DFT results

Crystal & Space group & Method & dω/dP of the highest-frequency phonon [cm-1/GPa] & Gruneisen parameter of the highest phonon mode & min. Grüneisen γ (modes ≥ 50 cm-1) & Bulk modulus (K) [GPa] \\
\hline
TaW3 & P2/m & r2SCAN & 1.6 & 2.23 & 1.0 & 290 \\